When a C atom (in a molecule with no bond to the surface; bonded to 3 F and C) of intact adsorbed CF3COOH on amorphous SiO2 surface with OH at an areal density of 4.1 nm⁻² (coverage = 0.69/nm2) is calculated with r²SCAN+rVV10 (remark: one small patch, and a learned potential made the glass; the surface is metastable, as it has a lower form), the shortest bond length C-F is 1.33 Å, the longest bond length C-F is 1.34 Å, the bond length C-C is 1.55 Å and the height above the adsorbate-free surface's top heavy atom is -1.0 Å. When a C atom (bonded to 3 F and C; one of 2 alike) of intact adsorbed hexafluoroacetylacetone (enol) on hydroxylated monoclinic HfO2(-111), with 2.3 terminal OH and 2.3 bridging OH per nm² (coverage 0.76 per nm²) is calculated with r²SCAN+rVV10 (remark: at best metastable, as a reacted form is lower; a bond of the surface opens), the shortest bond length C-F is 1.33 Å, the longest bond length C-F is 1.35 Å, the bond length C-C is 1.56 Å and the height above the adsorbate-free surface's top heavy atom is 1.5 Å. When a C atom (in C4F5; bonded to 2 F and C, and to Ru of the surface) of reacted hexafluorobutadiene (split into F (on Ru) and C4F5 (on O and Ru)) on (2×2)-O/Ru(0001) (0.25 ML, hcp hollow) (coverage = 0.99/nm2) is calculated with r²SCAN+rVV10 (remark: other products may be lower), the shortest bond length C-F is 1.36 Å, the longest bond length C-F is 1.45 Å, the bond length C-C is 1.50 Å, the bond length C-Ru (to the surface) is 2.08 Å and the height above the adsorbate-free surface's top heavy atom is 0.8 Å. When a C atom (in C5HF6O2, which has no bond to the surface; bonded to 3 F and C; one of 2 alike) of reacted hexafluoroacetylacetone (enol) (split into C5HF6O2 (with no bond to the surface) and H (on O)) on hydroxylated α-Al2O3(0001) surface with 15.3 bridging OH groups per nm² (coverage = 0.73/nm2) is calculated with r²SCAN+rVV10 (remark: other products may be lower), the shortest bond length C-F is 1.34 Å, the longest bond length C-F is 1.35 Å, the bond length C-C is 1.55 Å and the height above the adsorbate-free surface's top heavy atom is 3.8 Å. We ran r²SCAN+rVV10 on a C atom (in C2F3O; bonded to 3 F and C) of reacted CF3COOH (split into OH (on Co and Si) and C2F3O (on Co and Si)) on bare CoSi2(111) slab whose topmost trilayer is Si–Co–Si (coverage = 0.91/nm2) (remark: other products may be lower) and found that its shortest bond length C-F is 1.33 Å, its longest bond length C-F is 1.34 Å, its bond length C-C is 1.54 Å and its height above the adsorbate-free surface's top heavy atom is 2.6 Å. When a C atom (in C4F5; bonded to 2 F and 2 C; one of 2 alike) of reacted octafluorocyclobutane (split into F (on Ti), C4F5 (on Ti) and 2 × F (on Si and Ti)) on bare TiSi2 (001) substrate (C54 phase) (coverage = 0.64/nm2) is calculated with r²SCAN+rVV10 (remark: the thin slab distorts; the surface is metastable, as it has a lower form; other products may be lower), the shortest bond length C-F is 1.35 Å, the longest bond length C-F is 1.36 Å, the shortest bond length C-C is 1.53 Å, the longest bond length C-C is 1.56 Å and the height above the adsorbate-free surface's top heavy atom is 3.3 Å. When a C atom (in C4F5; bonded to 2 F and C; 1.9 Å above the adsorbate-free surface's top heavy atom) of reacted hexafluorobutadiene (split into C4F5 (on Si) and F (on Si)) on Si(100)-(2×1), with one OH and one H on each dimer, and every OH on the same side of the row (coverage 0.85 per nm²) is calculated with r²SCAN+rVV10 (remark: other products may be lower), the shortest bond length C-F is 1.31 Å, the longest bond length C-F is 1.32 Å and the bond length C-C is 1.33 Å.